Computed values

Crystal; Space group; Theory; Remark; Formation energy [eV/atom]
tetragonal CaMg2Ga4; I4/mmm; BEEF-vdW; -; -0.24
orthorhombic In2Ga2AsSb3; Pmm2; HSE06; -; -0.24
monoclinic NaPS; P21/m; optPBE-vdW; -; -0.69
trigonal Ti2Mo2Se5Te3; P3m1; optB88-vdW; doubtful: it includes the strain energy of another functional's geometry; -0.66
hexagonal Ti6AlSi; P-6m2; r2SCAN; -; -0.40
monoclinic ZrW2S2Se4; C2; rVV10; -; -0.69
TaRhCu2; I4/mmm; PET-MAD-S 1.6 (machine-learned potential); -; -0.21
orthorhombic BAl2PAs2; Immm; r²SCAN+SOC; -; 0.24
tetragonal TaPt2Ni; I4/mmm; SOGGA11; -; -0.74
orthorhombic Li2TlCl3; Immm; r2SCAN; -; -1.76
rhombohedral HfSnPtSe6; R3; r²SCAN+rVV10; -; -0.75
cubic TaIrSi; F-43m; r2SCAN; -; -0.83
tetragonal MnAlGe; I4mm; LDA; -; -0.23
tetragonal SrMnRhP2; I-4m2; r2SCAN; -; -0.91
monoclinic YScGeO5; C2/c; PBEsol; -; -2.92
laitakarite (Bi4Se2S); -; BEEF-vdW; -; -0.29